Computed values

compound, space group, method, shear modulus (Hill average) [GPa], Young's modulus (Hill average) [GPa], elastic constant C11 [GPa], elastic constant C12 [GPa], elastic constant C13 [GPa], elastic constant C33 [GPa]
InGaBi2, "I-42d, #122", PET-MAD-S 1.6 (machine-learned potential), 20.21, 51.18, 54.02, 28.17, 27.23, 55.02